Calculated properties

[DFT-PBEsol] (101)-oriented alpha-cristobalite SiO2 with 4.9 Q3 Si-OH surface sites per nm², band of the Si-O stretch of OH bonded to Si (the lower in wavenumber of 2 such; one mode per cell) at the reacting site after the step O-Ru(EtCp)* + N2H4 → O-Ru(NHNH2)* + EtCpH (earlier: Ru(EtCp)(dmpd) binds at O-H and loses dmpd as Hdmpd; dmpd = 2,4-dimethylpentadienyl), in-plane cell area of 1.6 nm² (remark: the product may have lower forms): mean bond distance of the stretching bonds = 1.638 angstrom